AlCa$_3$ (P$\bar{6}$m2) by DFT-HSE06 (remark: without LO-TO splitting) → ω$_{max}$(Γ) 239 cm-1
Tl$_2$HSeBr (P2$_1$/m) by DFT-PBEsol (remark: without LO-TO splitting) → ω$_{max}$(Γ) 2211 cm-1
Bi$_2$La$_3$S (Immm) by DFT-r2SCAN (remark: without LO-TO splitting) → ω$_{max}$(Γ) 197 cm-1
ZrTi$_2$HfN$_4$ (P3m1) by DFT-PBEsol (remark: without LO-TO splitting) → ω$_{max}$(Γ) 683 cm-1